r²SCAN gives Cu at the Σ3 (112)[1-10] symmetric tilt grain boundary of bcc Mo (1 solute atom per 0.73 nm²) (remark: this method missed its lab check) an impurity segregation energy from substitutional solution in bulk molybdenum, energetically most favourable site (negative if bound) of -0.32 eV.